AuCu<sub>6</sub>O<sub>8</sub> (No. 10) was studied in r²SCAN (remark: the magnetic order is undecided), where its largest atom-resolved magnetic moment equals 0.56 μ_B, its net magnetization equals 0.00 T, its absolute DOS spin polarization at E<sub>F</sub> equals 9 % and its energetic preference for ferromagnetism over the lowest-lying alternative ordering equals -36 meV per magnetic atom. Within r2SCAN+D4, laitakarite (Bi<sub>4</sub>Se<sub>2</sub>S) is found to have an E<sub>f</sub> of -0.31 eV/atom. Within HSE, W<sub>2</sub>In<sub>6</sub>TeO<sub>18</sub> (No. 150) is found to have a calculated band gap of 3.97 eV. the Au<sub>3</sub>Cu<sub>4</sub>PbO<sub>12</sub> (111) surface (No. 204) was studied in r²SCAN, where its surface energy γ equals 1.22 J/m2. InOF (indium oxyfluoride) (No. 59) was studied in optB86b-vdW, where its E<sub>f</sub> equals -2.08 eV/atom. the WRh<sub>2</sub>O<sub>6</sub> (10-11) surface (No. 162) was studied in GGA-PBEsol, where its surface energy γ equals 1.41 J/m2. Al<sub>3</sub>Rb<sub>3</sub>Cs<sub>6</sub>H<sub>4</sub>F<sub>14</sub> (No. 71) was studied in a learned potential, harmonic, on a structure that the potential relaxed and DFT didn't, where its lowest Γ-point optical phonon frequency from a machine-learned potential (negative if imaginary) equals 50 1/cm, its ω<sub>max</sub>(Γ) (MLIP, no LO-TO splitting) equals 1536 1/cm, its lowest cell-doubling zone-boundary phonon frequency (MLIP, imaginary modes shown as negative) equals 31 1/cm, its frequency of the most unstable phonon mode with a machine-learned interatomic potential (negative, or 0 if all modes are stable) equals 0 1/cm, its phonon ω<sub>max</sub> (MLIP) equals 1536 1/cm and its ⟨ω<sub>ph</sub>⟩ (ML potential) equals 318 1/cm. Within r2SCAN+D4, Sc2TaS6 (C2/m) is found to have an E<sub>f</sub> of -1.47 eV/atom. Within GW (G0W0@r2SCAN), ordered Ga<sub>0.2</sub>Al<sub>0.8</sub>As (No. 82) (start: r²SCAN) is found to have a calculated band gap of 2.41 eV. InSCl (No. 160) was studied in r2SCAN+rVV10, where its theoretical density equals 4.11 g/cc, its signed distance to the hull of all other phases (positive above) equals 18 meV/atom and its E<sub>coh</sub> equals 3.41 eV/atom. The (010) surface of Ta3Be2Si (Pnma) was studied in r²SCAN, where its surface energy γ equals 3.01 J/m2. ScCdCuS<sub>3</sub> (No. 160) was studied in r²SCAN, where its magnetization M equals 0.00 μB per atom. Within r²SCAN, Ti<sub>9</sub>C<sub>7</sub>Bi<sub>2</sub> (No. 164) is found to have an E<sub>f</sub> of -0.80 eV/atom. the HgBeTe2 (001) surface (I-42d) was studied in r2SCAN+rVV10, where its surface energy γ equals 0.43 J/m2. Within r²SCAN, AlRe<sub>4</sub>WTa<sub>2</sub> (No. 139) is found to have an average volume per atom of 15.5 Å3/atom. Experiment gives CdS (P63mc) a cohesive energy of 2.84 eV per atom (heats of formation). Experiment gives CdS (hexagonal, P63mc) a density of 4.82 g/cm³ (298 K). Within r²SCAN, CdS (cadmium sulfide) (No. 136) is found to have a theoretical density of 4.50 g/cc, a signed distance to the hull of all other phases (positive above) of 39 meV/atom and an E<sub>coh</sub> of 2.78 eV/atom.